[ωB97M-V//ωB97X-D3(BJ)] product complex for the gas-phase abstraction reaction MoO2F2 + SiCl3 → MoO2F + SiCl3F, spin-1/2 state (remark: not checked against measurements): ΔH_298 with respect to the isolated reactants = -124.1 kJ/mol
[r2SCAN] amorphous Ga-Zn oxide (Ga:Zn = 5:1), O atom (bonded to 3 Ga; 2.93 Å from the defect) at an O vacancy (charge 0; the missing O was bonded to 3 Ga and 1 Zn; nearest metals Ga at 1.6 Å, Ga at 1.8 Å, Ga at 2.1 Å, Zn at 2.7 Å and Ga at 3.5 Å) (remark: not checked against measurements; a learned potential made the glass; with the core hole its sign may differ): initial-state O 1s core-level shift (CLS) from the mean O binding energy in the defect-free film = -0.23 eV, initial-state contribution to the O 1s binding energy shift, referenced to the same atom with no defect present = -0.04 eV
[r2SCAN on r2SCAN+rVV10 geometries] amorphous phase of Ta2O5, reaction Ta-O + H2S → Ta-SH + H-O of one molecule with one Ta-O bond, for cleavage of one 1.84 Å bond selected for a low transition-state energy, where the attacked Ta has 6 O neighbors and the departing O has 2 Ta neighbors, with an Ta–O–Ta angle of 141° (remark: barely checked against measurements; a learned potential made the glass; other bonds change too; probably about 0.2 eV too low, to judge by coupled cluster on molecules; the search is unsure in glasses with a metal; the attacked bond doesn't fully break; a higher saddle may lie on the way): saddle-point energy (isolated molecule + pristine glass taken as zero) = 1.21 eV
[PBEsol on HSE06 geometries] nitrided SiO2 on 4H-SiC(11-20), interstitial H (charge +1; 3.1 Å into the amorphous SiO2 from the interface; nearest its centre are H at 0.0 Å, O at 1.0 Å and Si at 2.3 Å) in a stack (remark: atoms' shifts narrowly missed their lab check; one small model of the interface): initial-state O 1s binding energy shift due to the defect, for a single atom 2.9 Å from the defect centre = 1.24 eV, defect-induced initial-state O 1s binding-energy shift averaged over 2 atoms 3.0 Å from the defect center = 1.19 eV, initial-state O 1s binding energy shift due to the defect, for a single atom 3.1 Å from the defect centre = 0.70 eV, initial-state Si 2p core-electron binding energy shift (ΔCEBE) induced by the defect on one atom lying 3.3 Å from its centre, the lower in value of 2 classes at that radius = 0.68 eV, initial-state Si 2p core-level shift (CLS) in binding energy due to the defect for a single atom at 3.3 Å from its centre (higher in value of 2 inequivalent sites there) = 0.87 eV, initial-state Si 2p binding energy shift due to the defect, for a single atom 3.4 Å from the defect centre = 0.83 eV
[harmonic transition-state theory on optB88-vdW//rev-vdW-DF2] the reaction TiCpCl3* + Si* → TiCpCl2* + SiCl* on Si-terminated C54-TiSi2(111) precovered with 8.8 Si per nm², 1.82 nm² cell (remark: the same calculation in rev-vdW-DF2 missed its lab check on clean surfaces' barriers; the saddle has no imaginary mode on a rigid slab; the surface itself rearranges; the search may have missed a lower arrangement of the layer; may be too fast, as any rise to the separated fragments isn't counted): log10 of the forward rate constant in s⁻¹ at 200 °C, per site at unit coverages = -1.7, log10 of the forward rate constant in s⁻¹ at 300 °C, per site at unit coverages = 0.6, log10 of the forward rate constant in s⁻¹ at 400 °C, per site at unit coverages = 2.2
[r2SCAN] zinc-blende CdTe [F-43m], In on Cd's site next to interstitial H, charge 0: Te Bader charge (mean of 3 atoms, 2.9 Å from defect centre) = -0.60 e, Cd Bader charge (mean of 3 atoms, 3.7 Å from defect centre) = 0.62 e, Bader charge on a single Te atom at 3.8 Å from the defect centre = -0.59 e, Te Bader charge (mean of 3 atoms, 4.4 Å from defect centre) = -0.58 e, Cd Bader charge (mean of 2 atoms, 4.9 Å from defect centre) = 0.60 e, Cd Bader charge (mean of 3 atoms, 5.6 Å from defect centre) = 0.59 e
[transition-state theory on r2SCAN+rVV10] one adsorbed V atom on the bare (10-10) surface of AlN (remark: this method missed its lab check on barriers; the search for paths was incomplete; a saddle lies slightly off the traced path; assumes that the spin changes freely along the path): jump rate per path in the next-easiest direction after the easiest at 25 °C = 2.6e-18 s⁻¹, jump rate per path in the next-easiest direction after the easiest at 100 °C = 4e-12 s⁻¹, jump rate per path in the next-easiest direction after the easiest at 250 °C = 4.7e-05 s⁻¹, jump rate per path in the next-easiest direction after the easiest at 400 °C = 0.39 s⁻¹
[r2SCAN] wurtzite AlN with Li on 8.33% of the cation sites and P on 8.33% of the cation sites, stress-free, one quasi-random Al40Li4P4N48 cell, uniform polarization reversal through the layered hexagonal structure (remark: the same calculation in r2SCAN+rVV10 missed its lab check; real films switch at far lower fields): homogeneous-switching coercive field from the path's steepest slope, forward = 24.8 MV/cm, backward intrinsic coercive field (maximum-slope estimate from the switching path) = 24.1 MV/cm
[rev-vdW-DF2] reaction RhCp(CO)2* → Rh(CO)2* + (Cp)* on Rh(211) precovered with 7.9 NH per nm², slab area 1.78 × 10⁻¹⁴ cm² per cell (remark: this method missed its lab check on clean surfaces' barriers; an adsorbate's ring lies on the surface, and has nearly left its metal): reaction barrier measured from the adsorbed reactant = 1.04 eV
[rev-vdW-DF2//r2SCAN+rVV10] (100) surface of Si0.5Ge0.5 in the 2×1 reconstruction with one H at each end of every dimer, etch step (*Si)2(*SiH)GeH → the surface without it + GeH2(g) (GeH2 leaving, with its neighbour's H), at the Ge that starts bonded to H at 1.54, Si at 2.40, Si at 2.41 and Si at 2.44 Å, whose 2.41 Å bond breaks, whose 2.40 Å bond breaks, whose 2.44 Å bond breaks, 1.22 nm² cell (remark: r2SCAN+rVV10 missed its lab check on barriers; for the first to leave a perfect terrace; one random arrangement of the alloy; other bonds change too; the products lie above the transition state; the saddle covers only part of the step): overall energy barrier (largest increase from any state to a subsequent one, including desorption) = 4.95 eV
[optB88-vdW//rev-vdW-DF2] the reaction CHOH* → COH* + H* on Al/Cu-terminated θ-CuAl2(101) (remark: not checked against measurements): surface reaction energy ΔE, each adsorbate in its own cell = 0.44 eV
[HSE06-D3(BJ)//r2SCAN+rVV10] Si(100)-(2×1), with one H on each dimer atom, reaction Si-H* + MnCp2 → Si-Mn(C5H5)* + CpH (ligand exchange on a hydrogen-ended surface), 1.18 nm² cell (remark: not checked against measurements; the path was followed in a higher electronic state): reaction energy excluding product desorption (separated reactants to adsorbed products) = -0.28 eV, energy of desorption of the gaseous product = 0.22 eV
[optB88-vdW on rev-vdW-DF2 geometries] bare Ir(111), ordered monolayer of the phosphonic acid C7H9O3P (R-PO(OH)2 → RPO3H* + ½ H2, R = benzyl) (remark: this kind of calculation missed its lab check): grafting density giving the lowest per-molecule energy (of 3.93, 4.49 and 5.24) = 3.93 molecules/nm²
[r2SCAN] Zn2SnO4 (P4122) doped with Al on 3.12% of the Zn sites (7.7×10²⁰ cm⁻³), periodic array of neutral dopants, site beside 6 O, at the undoped r2SCAN lattice (remark: not checked against measurements): spin-orbit correction to the Fermi energy measured from the conduction band minimum of the undoped host with rigid bands at the same electron density = 0.000 eV
[r2SCAN] m-HfO2, Sc–Zr defect pair (Sc_Hf–Zr_Hf), charge state -1: O Bader charge (mean of 2 atoms, 3.0 Å from defect centre) = -1.33 e, Bader charge on a single Hf atom at 3.1 Å from the defect centre = 2.64 e, Bader charge on a single O atom at 3.3 Å from the defect centre = -1.36 e, Bader charge on a single O atom at 3.7 Å from the defect centre = -1.35 e, Bader charge on a single O atom at 3.8 Å from the defect centre = -1.36 e, O Bader charge (mean of 2 atoms, 4.1 Å from defect centre) = -1.35 e
[r2SCAN+rVV10//rev-vdW-DF2] MoOBr* → MoBr* + O* on the Si-terminated (10-11) surface of hexagonal MoSi2 (remark: this method puts whole depositions too far uphill): surface reaction energy ΔE, each adsorbate in its own cell = -0.18 eV
[HSE06] near-interface C_O in an a-SiO2/a-InGaZnO4 stack, 2.5 angstroms inside the InGaZnO4 (amorphous) from interface 2 (remark: one site in one model; a metastable level; the glass itself may hold the carrier; includes a wider rearrangement of the stack; an unsure charge correction; its depth differs with its charge; this method missed its lab check): (+3/+2) charge transition level above the VBM of amorphous InGaZnO4 = 1.78 eV
[r2SCAN with semicore states] amorphous In-Ga-Zn oxide (In:Ga:Zn = 1:2:1), Ga atom (bonded to 5 O at 1.87 to 2.18 Å), defect-free, quenched sample 5 (remark: such values missed their lab check; a learned potential made the glass): ⁷¹Ga quadrupolar coupling constant C_Q = 10.4 MHz
[r2SCAN] In-Ga-Zn oxide (amorphous, 4:1:1 metal atomic ratio), O atom (bonded to 4 In; 2.55 Å from the defect) at interstitial H (charge -1; as a hydroxyl; nearest metals In at 2.4 Å, Ga at 2.5 Å, In at 2.5 Å, In at 2.6 Å and Zn at 2.7 Å) (remark: not checked against measurements; a learned potential made the glass; it may ionize in a larger cell; metals trap two of the electrons, and in HSE06 such forms are almost never as stable as charge +1; includes a lasting rearrangement of the glass; without the cell's charged background, about 0.2 eV higher per unit of positive charge; with the core hole its sign may differ): initial-state O 1s core-level shift (CLS) from the mean O binding energy in the defect-free film = 0.21 eV, initial-state contribution to the O 1s binding energy shift, referenced to the same atom with no defect present = 0.16 eV
[r2SCAN ΔSCF] monoclinic ZrO2 [P21/c], Ga on Zr's site next to Ge on Zr's site, charge -1, atom: O with 1 Ge at 1.88 Å and 2 Zr at 2.20 to 2.22 Å, 1.9 Å from the defect (remark: such values missed their lab check): O 1s core-level shift relative to the same site in the perfect crystal = -0.26 eV, O 1s core-level binding energy shift relative to the average over O sites in the perfect crystal = -0.03 eV, O 1s initial-state CLS vs. the equivalent site in defect-free bulk = -0.18 eV, ΔE_B(O 1s) due to final-state effects (vs. the same site in the pristine host) = -0.08 eV
[r2SCAN] InGaZnO4 (amorphous), O atom (bonded to 1 Ga and 3 Zn; 3.83 Å from the defect) at an O vacancy holding one H (charge -1; as H on metal; the missing O was bonded to 2 In, 1 Ga and 1 Zn; nearest metals In at 1.8 Å, Zn at 1.9 Å, Ga at 2.3 Å, In at 2.6 Å and Zn at 3.0 Å) (remark: such values missed their lab check; a learned potential made the glass; it may ionize in a larger cell; metals trap two of the electrons, and in HSE06 such forms are almost never as stable as charge +1): ¹⁷O C_Q = 4.99 MHz, quadrupolar asymmetry = 0.60
[rev-vdW-DF2] W(110) (clean), band of the symmetric C-H stretch of CH3 bonded to C (2 modes per cell) at the reacting site after the step Ru(dmbd)(CO)3 → Ru(dmbd)(CO)2* + CO* (dmbd = 2,3-dimethylbutadiene), computational cell 1.1 nm² in area (remark: the product may have lower forms): mean bond length ⟨r⟩ of the stretching bonds = 1.105 Å
[r2SCAN on r2SCAN+rVV10 geometries] (110) surface of GaAs with one OH group bound to each outermost gallium atom and one hydrogen atom to each outermost arsenic atom, Si atom (in SiH3; bonded to 3 H, and to O of the surface) of the adsorbed product of the step O-H* + SiH3(NiPr2) → O-SiH3* + HNiPr2, adsorbed at a surface density of 0.74 × 10¹⁴ per cm² (remark: the surface is metastable, as it has a lower form; the product may have lower forms): atoms-in-molecules (AIM) charge on Si in the ground state = 2.79 e, Bader atomic charge q(Si) in the core-hole final state, hole charge counted = 2.21 e, increase in the adsorbate's Bader electron population with the core hole (an overestimate of the charge transfer) = 0.30
[r2SCAN] wurtzite ZnO, N–Si defect pair (N_O–Si_Zn), charge +1, Cs symmetry, local vibrational mode: the 7th highest of 10, in a phonon gap: KE(O)/KE(mode) for O at 1.69 Å from defect Si (higher ratio of 2 such atoms) = 0.40, kinetic energy distribution (KED) fraction for the more weakly contributing of 2 O atoms located 1.69 Å from the defect Si = 0.28, fraction of the mode's kinetic energy localized on the defect's N atom = 0.07, fraction of the mode's kinetic energy localized on the defect's Si atom = 0.05, kinetic energy fraction of the mode localized on a Zn neighbor at 1.98 Å from the defect N = 0.02